[r²SCAN] amorphous InGaZnO4, O atom (bonded to 3 In and 1 Ga; 3.26 Å from the defect) at interstitial H (charge -1; as H on metal; nearest metals In at 1.8 Å, In at 2.0 Å, Ga at 3.0 Å, Ga at 3.0 Å and In at 3.1 Å) (remark: such values missed their lab check; a learned potential made the glass; usually not the lowest form at this charge; includes a lasting rearrangement of the glass): ¹⁷O C_Q = 2.60 MHz, quadrupole asymmetry parameter η = 0.79